Simulation summary

Au1 Cu1 Sn2 (P-3m1, no. 164), (11-20) surface plane, d_slab = 8.6 Å by DFT (PBE) → surface energy γ 0.69 J/m2
rock-salt PbTe, (001) surface plane, d_slab = 16.4 Å by r²SCAN+rVV10 (remark: doubtful: it includes the strain energy of another functional's geometry) → surface energy γ 0.34 J/m2
Hf1 Mg1 N2 (I-42d, no. 122), (110) surface plane, d_slab = 5.1 Å by DFT (PBE) → surface energy γ 1.74 J/m2
Mo1 W1 (Cmmm, no. 65), (100) surface plane, d_slab = 4.8 Å by rev-vdW-DF2 (remark: doubtful: it includes the strain energy of another functional's geometry) → surface energy γ 4.09 J/m2
Cd4 S1 Se3 (Cm, no. 8), (010) surface plane, d_slab = 6.5 Å by SevenNet-l3i5 (machine-learned potential) → surface energy γ 0.27 J/m2
cubic Na3SbS4, (001) surface plane, d_slab = 14.2 Å by PET-OMAD-S+D3(BJ) (machine-learned potential) → surface energy γ 0.51 J/m2
ferroelectric orthorhombic ZrO2, (010) surface plane, d_slab = 10.2 Å by DFT (PBE) → surface energy γ 1.56 J/m2 [measured: ZrO2 (phase not stated): mean surface energy 0.6 J/m²]
zinc-blende ZnSe (F-43m), (110) surface, 12.2 Å film by DFT (PBEsol) → surface energy γ 0.41 J/m2 [measured: surface energy 0.6 J/m² ((110) face, fracture energy, fracture experiments)]
TiNbGe4 (F222), (110) surface, 4.3 Å film by DFT (PBE) (remark: doubtful: it includes the strain energy of another functional's geometry) → surface energy γ 1.23 J/m2
CdHg2Te3 (Imm2), (010) surface, 20.8 Å film by revPBE+D3(BJ) (remark: doubtful: the reference from which the result counts may be unsound) → surface energy γ 0.43 J/m2
Mg1 Pb1 (C2/m, no. 12), (100) surface plane, d_slab = 16.4 Å by vdW-DF2 (remark: doubtful: it includes the strain energy of another functional's geometry) → surface energy γ 0.29 J/m2
beta-Si3N4, (0001) surface plane, d_slab = 7.3 Å by PBEsol+D3(BJ) (remark: doubtful: it includes the strain energy of another functional's geometry) → surface energy γ 3.26 J/m2 [measured: Si3N4 (phase not stated): mean surface energy 1.8 J/m² (clean powder)]
fluorite-type PtSn2 (Fm-3m), (111) surface, 14.9 Å film by AM05 (remark: doubtful: it includes the strain energy of another functional's geometry) → surface energy γ 0.59 J/m2
GeMg2Se3 (P-3m1), (11-20) surface, 7.9 Å film by PET-OMAD-S (machine-learned potential) → surface energy γ 0.51 J/m2
Al4 Cu1 Ru1 (R-3m, no. 166), (11-20) surface plane, d_slab = 8.2 Å by revPBE (remark: doubtful: it includes the strain energy of another functional's geometry) → surface energy γ 1.34 J/m2
Mg1 O6 V2 (C2/m, no. 12), (110) surface plane, d_slab = 6.4 Å by DFT-LDA → surface energy γ 0.75 J/m2
Au1 Ge1 La1 (P63mc, no. 186), (11-20) surface plane, d_slab = 9.0 Å by DFT (PBEsol) → surface energy γ 1.28 J/m2
scheelite-type ZrSiO4, (001) surface plane, d_slab = 5.3 Å by MACE-MPA-0 (machine-learned potential) → surface energy γ 0.82 J/m2
Mg1 S5 Zn4 (R3m, no. 160), (11-20) surface plane, d_slab = 7.8 Å by PET-OMat-S (machine-learned potential) → surface energy γ 0.41 J/m2
Cd2V2O7 (C2/m), (110) surface, 11.1 Å film by r2SCAN meta-GGA → surface energy γ 0.53 J/m2
Ni1 Ru1 (P4/mmm, no. 123), (110) surface plane, d_slab = 5.4 Å by vdW-DF-cx (remark: doubtful: it includes the strain energy of another functional's geometry) → surface energy γ 3.11 J/m2
CoPtGeSi (Pmc21), (010) surface, 12.1 Å film by DFT-LDA (remark: doubtful: it includes the strain energy of another functional's geometry) → surface energy γ 2.12 J/m2
Al1 In2 P2 Sb1 (Imm2, no. 44), (010) surface plane, d_slab = 6.4 Å by DFT-LDA → surface energy γ 0.80 J/m2
rosiaite-type PbSb2O6, (11-20) surface plane, d_slab = 10.8 Å by DFT (PBEsol) (remark: doubtful: it includes the strain energy of another functional's geometry) → surface energy γ 1.07 J/m2